Simulation summary

Within PBEsol, the (110) surface of In4HgTe3 [P2/c] (11.1 Å film) is found to have a theoretical band gap of 0.00 eV. Within LDA, Ru2OsFeTa12 [Cm, #8] is found to have a density of states within about 0.4 eV of the Fermi level of 0.654 states/eV per atom. A neutral Ag-on-Na antisite in NaAgC2 [P4/mmm] (32-atom cell, from the pure elements) was studied in r²SCAN, where its formation energy equals 2.44 eV. The neutral point defect Se_S (site 2 of 6) in VMo3S6Se2 [Pm, #6] (24-atom simulation cell, with respect to the elemental phases) was studied in PET-OMAD-S (machine-learned potential) (remark: doubtful: it includes the strain energy of another functional's geometry), where its formation energy equals 0.39 eV. The point defect Zn_Mg in TiMg [P4/nmm, #129] (substituted fraction x = 1/18) was studied in HSE06, where its density of states within about 0.4 eV of the Fermi level equals 0.439 states/eV per atom. The neutral point defect V_Li in lithium strontium orthosilicate (Li2SrSiO4) [I-42m, #121] (32-atom simulation cell, with respect to the elemental phases) was studied in HSE06 (remark: doubtful: it includes the strain energy of another functional's geometry), where its formation energy equals 5.32 eV. Within evGW@r2SCAN, ordered AlAs0.25P0.25Sb0.5 [C2, #5] is found to have a theoretical band gap of 1.81 eV. Within r²SCAN, the (001) surface plane of Fe4ScP2 [P42/mnm, #136] (film thickness 7.0 Å) (remark: doubtful) is found to have a work function of 4.22 eV. Within vdW-DF2, the (10-10) surface plane of SnNi [P63/mmc, #194] (film thickness 13.6 Å) is found to have a density of states within about 0.2 eV of the Fermi level of 0.577 states/eV per atom. Within HSE12+SOC, Al4OsNiB4 [P4/m, #83] (remark: doubtful: it includes the strain energy of another functional's geometry) is found to have an energy of mixing from NiAl2B2 and OsAl2B2 in the P4/mbm structure of 0.204 meV/atom. PtHf2S6 [C2/m, #12] was studied in LDA (remark: doubtful: it includes the strain energy of another functional's geometry), where its formation energy equals -1.25 eV per atom. Within rVV10, P substituting for Te in V3Te2 [I4/mmm] (1 in 10) is found to have a substitution energy of -0.52 eV.